Computed values

Mg10TlPb in C2
functional: PBE+D3(BJ)
mean density of states in a window of roughly ±0.4 eV centred on EF: 0.375 states/eV per atom